Computed values

Y4TlS2 (space group Cmcm) | r²SCAN+rVV10 | shear modulus: 41 GPa | Young's modulus: 104 GPa
Sm2Cd7 (space group P-3m1) | r2SCAN | volume: 23.3 Å³ per atom
Y3GaO6 (space group Cmc21) | r²SCAN+rVV10 | depth of the self-trapped electron's level: 2.16 eV | electron self-trapping energy: 0.44 eV | self-trapping energy of an electron on a metal or metalloid: 0.44 eV
Li4GeO4 (space group Cmcm) | r2SCAN | shear modulus: 54 GPa | Young's modulus: 135 GPa
PtPb2 (space group I4/mcm) | PBEsol | volume: 23.2 Å³ per atom
HfTaC2 (space group R-3m), (10-14) surface | r²SCAN+rVV10 | surface energy: 2.07 J/m²
Cr5Si3 (space group I4/mcm), (001) surface, no spin | r2SCAN | surface energy: 2.59 J/m²
Cd2SnGeP4 (space group I-4) | r²SCAN+rVV10 | shear modulus: 34 GPa | Young's modulus: 89 GPa
AgInSnSe4 (space group I-4) | r²SCAN+rVV10 | magnetic moment: 0.00 μB per atom
HfTiIr (space group Imma), (121) surface | r2SCAN | work function: 3.83 eV
InZr3N2 (space group P63/mmc), (0001) surface | r2SCAN (remark: on the Zr side of (0001), nearest to Zr) | barrier to splitting gaseous H2 in r2SCAN: 0.094 eV
Ni7Ge4 (space group Cmcm) | r2SCAN | mean energy of a set of vacancies: 0.23 eV